Calculated properties

Within HSE06 (relaxed in HSE06), a water molecule taken up intact or as two OH groups by a loosely packed amorphous InGaZnO4 network of density 5.53 g/cm³ (at a site beside a void where it rests at charge 0 as two hydroxyls, with O bonded to In at 2.14 Å, In at 2.21 Å, In at 2.26 Å, and O bonded to In at 2.14 Å, In at 2.20 Å) (remark: a learned potential made the glass; not checked against measurements, and a related check on crystals missed; one site in one model; includes a lasting rearrangement of the glass) is found to have an energy difference ΔE (two hydroxyls minus intact molecule) of -0.58 eV.